Calculated properties

DFT (PBE) predicts that RbAlH4 in #119 has a lattice parameter a of 7.062 Å, a unit cell dimension c of 4.340 Å, a ρ_calc of 1.787 g/cm3 and an average nearest-neighbor distance of 1.857 Å.
r2SCAN meta-GGA predicts that In3GaAlP2As3 in #8 has a lattice parameter a of 21.55 Å, a cell length b of 4.127 Å, a unit cell dimension c of 5.829 Å, a ρ_calc of 4.845 g/cm3, an average nearest-neighbor distance of 2.474 Å and a lattice parameter β (conventional cell) of 105.7 °.